Computed values

Crystal	Space group	Case	Method	Remark	Result
TaWMo	Fmm2	-	PBEsol	-	volume 16.1 Å³/atom
In2Sb4Te9	Cm, #8	free-standing 2D crystal, layer count 2	r²SCAN+D3(BJ)	-	cleavage energy 0.36 J/m2
Sr2Rh3CuGa4	P-4m2, #115	neutral H interstitial, 30-site supercell, all Δμ = 0 relative to the elemental phases	HSE06	doubtful: it includes the strain energy of another functional's geometry	defect formation energy 0.07 eV
ordered Ta2W0.5Mo2.5	P4/mmm, #123	(110) surface plane, t_film = 6.8 Å	PBEsol	-	work function 4.74 eV